DFT results

bare Cu(111), one impact of a neutral 5 eV H atom, incident along the normal, aimed at a point 0.1 Å from the highest Cu atom, on a line that passes 0.10 Å from Cu at the top and 1.36 Å from Cu 2.1 Å below the top, slab at 0 K by r2SCAN molecular dynamics (remark: the total energy wasn't well conserved; one trajectory, not a mean; leaves out the loss to the electrons, which may be larger) => total kinetic energy of the atoms remaining at the end of the 75 fs trajectory 0.12 eV, ΔE_pot(t_end = 75 fs) 0.18 eV, accumulated damping loss E_damp to the surrounding solid at the last time step (t = 75 fs) 0.00 eV
MoS2 monolayer, one impact of a neutral 25 eV Ar atom, incident along the normal, aimed at a point 0.1 Å from the middle of the widest gap between the top atoms, on a line that passes 1.73 Å from S at the top and 1.87 Å from S at the top, slab at 0 K by r2SCAN molecular dynamics (remark: one trajectory, not a mean) => total kinetic energy of the atoms remaining at the end of the 600 fs trajectory 7.13 eV, ΔE_pot(t_end = 600 fs) 7.76 eV, accumulated damping loss E_damp to the surrounding solid at the last time step (t = 600 fs) 4.91 eV
Si0.5Ge0.5(100)-(2×1), with one Cl on each dimer atom, one impact of a neutral 50 eV Ar atom, incident along the normal, aimed at a point 0.1 Å from the middle of the widest gap between the top atoms, on a line that passes 1.85 Å from Ge 1.2 Å below the top and 0.23 Å from Ge 2.5 Å below the top, slab at 0 K by r2SCAN molecular dynamics (remark: the slab is thin for this impact; one trajectory, not a mean) => total kinetic energy of the atoms remaining at the end of the 262 fs trajectory 5.01 eV, ΔE_pot(t_end = 262 fs) 12.08 eV, accumulated damping loss E_damp to the surrounding solid at the last time step (t = 262 fs) 29.67 eV
graphite(0001) surface, one impact of a neutral 14 eV Ar atom, approach at 45° from perpendicular, extrapolated incoming path passing two first-layer C atoms at 2.00 and 1.01 Å, target temperature 0 K by r2SCAN molecular dynamics (remark: one trajectory, not a mean) => total kinetic energy of the atoms remaining at the end of the 174 fs trajectory 4.18 eV, ΔE_pot(t_end = 174 fs) 2.26 eV, accumulated damping loss E_damp to the surrounding solid at the last time step (t = 174 fs) 1.37 eV
monoclinic HfO2(-111) after fluorination to a coverage of 18.3 F/nm², one impact of a neutral 15 eV Ar atom, incident along the normal, aimed at a point 0.1 Å from the highest atom, which is F, on a line that passes 0.08 Å from F 1.8 Å above the top and 0.69 Å from Hf at the top, slab at 0 K by r2SCAN molecular dynamics (remark: the total energy wasn't well conserved; one trajectory, not a mean) => total kinetic energy of the atoms remaining at the end of the 177 fs trajectory 5.50 eV, ΔE_pot(t_end = 177 fs) 7.42 eV, accumulated damping loss E_damp to the surrounding solid at the last time step (t = 177 fs) 1.93 eV
uncovered Pt(111) substrate, one impact of a neutral 6.8 eV Xe atom, approach at 45° from perpendicular, extrapolated incoming path passing two first-layer Pt atoms at 1.31 and 1.61 Å, target temperature 0 K by r2SCAN molecular dynamics (remark: one trajectory, not a mean) => total kinetic energy of the atoms remaining at the end of the 422 fs trajectory 0.99 eV, ΔE_pot(t_end = 422 fs) 0.97 eV, accumulated damping loss E_damp to the surrounding solid at the last time step (t = 422 fs) 0.66 eV
initially bare Si(100), with buckled dimers (p(2×2)), after adding 10.2 Cl per nm², one impact of a neutral 25 eV Ar atom, incident along the normal, on a line that passes 1.55 Å from Cl 0.7 Å below the top and 1.81 Å from Cl 1.9 Å below the top, slab at 0 K by r2SCAN molecular dynamics (remark: one trajectory, not a mean) => total kinetic energy of the atoms remaining at the end of the 506 fs trajectory 5.21 eV, ΔE_pot(t_end = 506 fs) 8.12 eV, accumulated damping loss E_damp to the surrounding solid at the last time step (t = 506 fs) 9.51 eV
restructured variant of non-crystalline Si3N4 carrying both NH and F, one impact of a neutral 25 eV Ar atom, incident along the normal, on a line that passes 0.33 Å from H 1.0 Å below the top and 0.78 Å from N 1.8 Å below the top, slab at 0 K by r2SCAN molecular dynamics (remark: the total energy wasn't well conserved; one trajectory, not a mean; a learned potential made the glass) => total kinetic energy of the atoms remaining at the end of the 333 fs trajectory 6.83 eV, ΔE_pot(t_end = 333 fs) 6.01 eV, accumulated damping loss E_damp to the surrounding solid at the last time step (t = 333 fs) 11.84 eV